Crystal; System; Method; Remark; E_IS − E(site⁰) − E(H₂, gas) [eV]; E_TS − E(site⁰) − E(H₂, gas) [eV]
near-interfacial V_O in an amorphous Hf₀.₅Zr₀.₅O₂/SiO₂ bilayer, both layers amorphous; 5.4 Å into the amorphous SiO2 from interface 1, total charge 0, reaction: Si-Si + H2 → Si-H + H-Si; RPBE; "one path at one site in one model; not checked against measurements"; 0.04; 3.57